Calculated properties

HI* dissociation into H* and I* on O-covered Mo(110) (10.7 O atoms nm⁻²), simulation cell of 1.12 nm² in the surface plane
functional: harmonic transition-state theory on r²SCAN+rVV10//rev-vdW-DF2
remark: the same calculation in rev-vdW-DF2 missed its lab check on clean surfaces' barriers; the layer rearranges into a lower form than its reference; the layer has a lower arrangement that the search missed; the saddle is mainly another motion than the bond's breaking
log10 of the reverse rate constant in s⁻¹ at 300 °C, per site at unit coverages: -5.3

Zn(C2H5)Cl(ads) → ZnCl(ads) + C2H5(ads) on Ru(0001)
functional: harmonic transition-state theory on rev-vdW-DF2
remark: this method missed its lab check on barriers; only an estimate, as no saddle converged; a reactant or product has no intact minimum
log10 of the reverse rate constant in s⁻¹ at 300 °C, per site at unit coverages: -4.6

the reaction SiN(CH3)2* → N(CH3)2* + Si* on Si-terminated tetragonal MoSi2(112)
functional: harmonic transition-state theory on RPBE//rev-vdW-DF2
remark: no saddle, as the path falls straight to the products
log10 of the reverse rate constant in s⁻¹ at 300 °C, per site at unit coverages: 5.9